Simulation summary

1. Ba2InSbO6 (space group Fm-3m): r2SCANh calculated band gap 2.64 eV
2. K2NiI6 (space group P4/mnc): r2SCAN+rVV10 volume 35.7 Å³ per atom
3. Nb3AuH2 (space group Ama2): DFT (r2SCAN) bulk modulus 186 GPa
4. LaIr2BeSi (space group P4/nmm): DFT-PBE net moment 0.00 μB per atom